Simulation summary

With r2SCAN ΔSCF on r2SCAN+rVV10 geometries, we obtain for a surface Zn atom (bonded to 4 O; 1.1 Å below the adsorbate-free surface's top heavy atom) beside intact adsorbed TiCl4 on amorphous InGaZnO₄ bearing 6.9 OH groups per square nanometer (coverage 0.86 per nm²) (remark: its lab check passed, but had no case like this; one small patch, and a learned potential made the glass; the surface is metastable, as it has a lower form; its calibration, in a metal, may not carry over; a bond of the surface opens) a Zn 2p3/2 core-level binding energy (CLBE, from the surface's pre-adsorption vacuum level, aligned to one measured peak) of 1026.79 eV.
Calculations on a surface Zn atom (bonded to 3 O, and to O of the adsorbate; 1.4 Å below the adsorbate-free surface's top heavy atom) beside the adsorbed product of the step OH* + CF3COOH → O2CCF3* + H2O on hydroxylated wurtzite ZnO(0001) with a bridging OH density of 5.6 × 10¹⁴ cm⁻² (coverage 0.92 per nm²) with HSE06 ΔSCF on r2SCAN+rVV10 geometries (remark: its lab check passed, but had no case like this; the slab has an unscreened polarization field; the slab's own field lowers the top's lines by roughly 0.2 eV against the substrate's; its calibration, in a metal, may not carry over; the product may have lower forms) yield a Zn 2p3/2 core-level binding energy (CLBE, from the surface's pre-adsorption vacuum level, aligned to one measured peak) of 1024.28 eV.